According to DFT (r2SCAN), Y2CoPd (P4/mmm) has an enthalpy of formation of -0.51 eV per atom.

At the r²SCAN shifted to the HSE06 gap level, Rb2Hg2TeO6 (No. 12) shows a long-wavelength refractive index of 1.94, an ε∞ of 3.75, a refractive index at a wavelength of 589 nm of 2.01, a static electronic birefringence of 0.170, a Δn at 589 nm of 0.204 and a photon energy at which the direct absorption coefficient reaches 1 μm⁻¹ of 2.63 eV.

According to DFT (r2SCAN), Y2Cu4SnGe3 (No. 115) has an imaginary part of the interband dielectric function at 3 eV of 14 and an imaginary part of the interband dielectric function at 5 eV of 8.7.

At the r²SCAN with spin–orbit coupling level, C14H7N3O6 (P2/c) shows an energy separation of the spin-split valence bands of 0.00 meV, a VB spin-splitting coefficient α of 0.00 eV Å, a CB spin splitting of 0.00 meV and a conduction-band spin-splitting coefficient α of 0.00 eV Å.

According to DFT (r2SCAN), Sc2Te (No. 71) has a 3d orbital population per Sc atom (occupied states) of 2.0, an occupied Sc 3d band centre relative to EF of -1.40 eV, a 5s orbital population per Te atom (occupied states) of 1.7, an occupied Te 5s band centre relative to EF of -12.63 eV, a 5p orbital population per Te atom (occupied states) of 4.6 and an occupied Te 5p band centre relative to EF of -4.39 eV.

At the r²SCAN+rVV10 level, RbBiSeS (No. 160) shows an enthalpy of formation of -0.92 eV per atom.

According to hybrid DFT (HSE06), NiSbF (No. 59) has a magnitude of the largest Ni magnetic moment within atomic spheres of 0.72 Bohr magnetons.

At the DFT (r2SCAN) level, AcAg2O4 (No. 15) shows a 2p orbital population per O atom (occupied states) of 4.8 and an occupied O 2p band center relative to the valence band maximum of -2.96 eV.

According to r²SCAN+rVV10, Ba6RhI3Br2 (C2/m) has a computed SOC-corrected band gap of 0.00 eV.

According to r²SCAN+rVV10, Hf2Sb3Te (No. 8) has a reflectance at 450 nm of 47 %, a reflectance at 550 nm of 50 %, a reflectance at 633 nm of 45 % and a reflectance at 650 nm of 44 %.

According to DFT (r2SCAN), Ag5Ga2 (No. 15) has an optical absorption per unit volume of a small spherical particle in water between 400 and 700 nm of 16 μm²/μm³ and an optical absorption per unit volume of a small spherical particle in water between 700 and 1350 nm of 2.6 μm²/μm³.

According to DFT (r2SCAN), BaMgRu2Ge2 (No. 99) has an optical absorption per unit volume of a small spherical particle in water between 400 and 700 nm of 17 μm²/μm³ and an optical absorption per unit volume of a small spherical particle in water between 700 and 1350 nm of 6.6 μm²/μm³.